Computed values

Calculations on near-interfacial O_i defect in an a-Al2O3/a-InGaZn4O7 stack (5.4 Å into the amorphous Al2O3 from interface 2, bonded to 1 O at charge +2, bonded to 4 Al at charge -2) with TASK (remark: one site in one model; a metastable level in HSE06; the defect moves or rebonds away from this site; its depth differs with its charge; the same calculation in HSE06 missed its lab check) yield a Fermi level above the amorphous InGaZn4O7 VBM at which charge states 0 and -1 have equal formation energy of 1.02 eV.

With HISS, we obtain for an O vacancy with 2 neighboring O replaced by 2 N, near the a-HfO2/a-InGaZn4O7 interface (0.2 Å into the amorphous HfO2 from interface 1) (remark: one site in one model; a metastable level in HSE06; the glass itself may hold the carrier; the defect moves or rebonds away from this site; the same calculation in HSE06 missed its lab check) a Fermi level above the amorphous InGaZn4O7 VBM at which charge states +4 and +3 have equal formation energy of 3.04 eV, a Fermi level above the amorphous InGaZn4O7 VBM at which charge states +3 and +2 have equal formation energy of 3.26 eV and a Fermi level above the amorphous InGaZn4O7 VBM at which charge states +2 and +1 have equal formation energy of 2.56 eV.